tetragonal indium gallium antimonide (In<sub>2</sub>GaSb<sub>3</sub>) in I-4m2, No. 119 by PBE+D3(BJ) → lowest optical phonon at the zone centre (negative if imaginary) 14.60 cm⁻¹
rhombohedral Ta<sub>2</sub>MoCo<sub>9</sub> intermetallic in R-3m, No. 166 by EAM (force field) → lowest optical phonon at the zone centre (negative if imaginary) 79.26 cm⁻¹
tetragonal ordered Li<sub>3</sub>OCl<sub>0.5</sub>Br<sub>0.5</sub> in P4/mmm, No. 123, under biaxial strain of +1% in the (001) plane by DFT (LDA) → lowest optical phonon at the zone centre (negative if imaginary) 113.8 cm⁻¹
trigonal magnesium vanadium oxide (Mg<sub>4</sub>V<sub>2</sub>O<sub>9</sub>) in P-3c1, No. 165 by PET-MAD-S 1.6 (machine-learned potential) → lowest optical phonon at the zone centre (negative if imaginary) 92.03 cm⁻¹
NaSc2NbO6 in No. 99 by SevenNet-l3i5 (machine-learned potential) → lowest optical phonon at the zone centre (negative if imaginary) -104.2 cm⁻¹
Ta2O5 in I4/mmm by DFT-PBE → lowest optical phonon at the zone centre (negative if imaginary) -174.5 cm⁻¹, mean electronic relative permittivity 4.164, long-wavelength refractive index (mean over directions) 2.041; vs experiment: Ta2O5 (phase not stated): electronic permittivity = 4.84 (from refractive index squared), refractive index = 2.28 (at 400 nm)
SnF2Br2 in Cmmm, -1.2% biaxial strain in the (010) plane by r²SCAN+D3(BJ) → lowest optical phonon at the zone centre (negative if imaginary) 56.82 cm⁻¹
fluorite-type Al2Cu in Fm-3m, at 10 GPa by DFT-PBEsol → lowest optical phonon at the zone centre (negative if imaginary) 306.9 cm⁻¹
trigonal niobium chromium nitride (NbCrN<sub>2</sub>) in P3m1, No. 156 by DFT-PBE → lowest optical phonon at the zone centre (negative if imaginary) 150.6 cm⁻¹
tetragonal lead zirconium telluride (PbZrTe<sub>3</sub>) in P4mm, No. 99 by MACE-MPA-0 (machine-learned potential) (remark: doubtful: it relaxed to a cell whose proportions differ from the given one's by over 8%) → lowest optical phonon at the zone centre (negative if imaginary) -35.12 cm⁻¹
rhombohedral Al<sub>2</sub>NP in R3m, No. 160, +1.6% [1-100] uniaxial strain by PET-OMat-S (machine-learned potential) → lowest optical phonon at the zone centre (negative if imaginary) 149.8 cm⁻¹
CdZnSe2 in P3m1 by SevenNet-0 (machine-learned potential) → lowest optical phonon at the zone centre (negative if imaginary) 44.27 cm⁻¹
monoclinic Sr<sub>2</sub>PtSO<sub>6</sub> in C2/m, No. 12 by SevenNet-l3i5 (machine-learned potential) → lowest optical phonon at the zone centre (negative if imaginary) 98.33 cm⁻¹
rhombohedral Al<sub>2</sub>S<sub>3</sub> (aluminum sulfide) in R-3c, No. 167 by DFT-PBE → lowest optical phonon at the zone centre (negative if imaginary) 163.1 cm⁻¹, mean electronic relative permittivity 7.216
tetragonal Pb<sub>2</sub>CGe in P-4m2, No. 115 by PET-OMat-S (machine-learned potential) → lowest optical phonon at the zone centre (negative if imaginary) 59.63 cm⁻¹
orthorhombic ordered W<sub>0.5</sub>Mo<sub>0.5</sub> in Cmmm, No. 65 by CHGNet 0.3.0 (machine-learned potential) → lowest optical phonon at the zone centre (negative if imaginary) 80.12 cm⁻¹
cubic yttrium bismuth antimonide (Y<sub>4</sub>Bi<sub>3</sub>Sb) in Pm-3m, No. 221, [110]–[001] shear strain: +1.5% by DFT (r2SCAN) → lowest optical phonon at the zone centre (negative if imaginary) 52.26 cm⁻¹
Pt3Au in Pm-3m by DFT-PBEsol → lowest optical phonon at the zone centre (negative if imaginary) 117.0 cm⁻¹
trigonal Mo<sub>4</sub>BCP<sub>2</sub> in P-3m1, No. 164 by DFT-PBE → lowest optical phonon at the zone centre (negative if imaginary) 99.83 cm⁻¹
SnAl3 in Cmmm by DFT-PBEsol → lowest optical phonon at the zone centre (negative if imaginary) 43.38 cm⁻¹
cubic tungsten trioxide, -1% [110] uniaxial strain by PET-OMAD-S (machine-learned potential) → lowest optical phonon at the zone centre (negative if imaginary) -199.6 cm⁻¹
cinnabar-type mercuric oxide by PBE+D3(BJ) → lowest optical phonon at the zone centre (negative if imaginary) 37.82 cm⁻¹, mean electronic relative permittivity 6.180
AuLi in P63/mmc, on the lattice of AuSn by PET-OMat-S (machine-learned potential) → lowest optical phonon at the zone centre (negative if imaginary) 67.77 cm⁻¹
L12 TaRh<sub>3</sub> by DFT-PBEsol → lowest optical phonon at the zone centre (negative if imaginary) 130.7 cm⁻¹